Calculated properties

formula, symmetry, functional, computed minimum direct band gap [eV]
rhombohedral InSnCl3, R-3, HSE06 hybrid DFT, 3.41
BaNbO2N, Pmc21, r2SCAN meta-GGA, 2.02